According to LAK on r²SCAN geometries, ZnO (P63mc) with Ta on 2.08% of the Zn sites (8.8×10²⁰ cm⁻³) (periodic array of neutral dopants, at the undoped r2SCAN lattice, site symmetry 3m, no spin-orbit coupling) (remark: not checked against measurements) has a mean energy of the Ta d level in the conduction band relative to the VBM of 4.14 eV, an E$_{bottom}$(Ta d level in CB) − E$_V$ of 3.77 eV, a high-energy edge of the tantalum d level in the conduction band, measured from the top of the valence band of 4.56 eV, an electron filling of the tantalum d level resonant with the conduction band of 0.0 % and a dopant (Ta) contribution to the Ta d level within the conduction band (CB) of 46 %.
According to TASK on r²SCAN geometries, InGaZnO$_4$:Ta (R3m) at a doping concentration of 7.7×10²⁰ cm⁻³ (6.25% of In replaced) (crystal with Ga and Zn in separate layers, periodic array of neutral dopants, at the undoped r2SCAN lattice, no spin-orbit coupling) (remark: not checked against measurements) has a mean energy of the Ta d level in the conduction band relative to the VBM of 4.23 eV, an E$_{bottom}$(Ta d level in CB) − E$_V$ of 3.96 eV, a high-energy edge of the tantalum d level in the conduction band, measured from the top of the valence band of 4.42 eV, an electron filling of the tantalum d level resonant with the conduction band of 1.0 % and a dopant (Ta) contribution to the Ta d level within the conduction band (CB) of 62 %.
At the HSE06 on r²SCAN geometries level, InGaZnO4 (R3m) with Ta on 11.1% of the In sites (1.4×10²¹ cm⁻³) (crystal with Ga and Zn in separate layers, periodic array of neutral dopants, at the undoped r2SCAN lattice, no spin-orbit coupling) (remark: not checked against measurements) shows a mean energy of the Ta d level in the conduction band relative to the VBM of 5.03 eV, an E$_{bottom}$(Ta d level in CB) − E$_V$ of 4.75 eV, a high-energy edge of the tantalum d level in the conduction band, measured from the top of the valence band of 5.44 eV, an electron filling of the tantalum d level resonant with the conduction band of 0.0 % and a dopant (Ta) contribution to the Ta d level within the conduction band (CB) of 57 %.